Formula  Space group  System  Functional  Result
Ag4Cu3In3  Amm2  at 20 GPa  PBEsol  largest In–ligand distance in the first coordination shell 2.837 angstrom; relative change in volume ΔV/V0 -14.52 %
Fe3Co6InAl2  Immm  -2.4% biaxial strain in the (001) plane  PBEsol  largest In–ligand distance in the first coordination shell 2.849 angstrom; εzz (z normal to the (001) plane) 1.657 %
indium disilicate  C2/m  -1% biaxial strain in the (001) plane  PBEsol  largest In–ligand distance in the first coordination shell 2.224 angstrom; εzz (z normal to the (001) plane) 1.106 %
InGaAsSb  Pmm2  -2.25% uniaxial strain along [010]  PBEsol  largest In–ligand distance in the first coordination shell 2.773 angstrom; average transverse strain 0.586 %
In2O3  Pbcn  -1.2% uniaxial strain along [001]  PBEsol  largest In–ligand distance in the first coordination shell 2.308 angstrom; average transverse strain 0.390 %
SrGa2In2  Imm2  -1.6% biaxial strain in the (010) plane  PBE  largest In–ligand distance in the first coordination shell 2.921 angstrom; εzz (z normal to the (010) plane) 1.468 %
InCu3O2  Pmma  at 4 GPa  r²SCAN  largest In–ligand distance in the first coordination shell 2.333 angstrom; relative change in volume ΔV/V0 -7.515 %
In6Se7  P21/m  +1.6% biaxial strain in the (001) plane  r²SCAN  largest In–ligand distance in the first coordination shell 3.255 angstrom; εzz (z normal to the (001) plane) -1.589 %
InGa2N3  Cm  -1% uniaxial strain along [010]  PBEsol  largest In–ligand distance in the first coordination shell 2.158 angstrom; average transverse strain 0.264 %